Al₅As₃GaP₃ (P31m)
functional: rSCAN
remark: doubtful: it includes the strain energy of another functional's geometry
energy of mixing ΔE_mix (reference states: Ga₂PAs and Al₂PAs, both in space group P3m1): 4.935 meV atom⁻¹